Calculated properties

Within r²SCAN+rVV10 shifted to the HSE06 gap, KHI [R3m] is found to have a refractive index extrapolated to infinite wavelength of 1.73, a high-frequency relative permittivity of 3.00, a n at 589 nm of 1.77, an optical birefringence (λ → ∞) of 0.014, a birefringence (λ = 589 nm) of 0.013 and a Vd of 28.